DFT results

Compound	Space group	System	Functional	E_strain [meV per atom]	Average in-plane stress (tensile positive) [GPa]
CaMg2Sb2	P-3m1	+3% biaxial strain in the (0001) plane, other dimensions held	PET-OMat-S (machine-learned potential)	15.95	2.749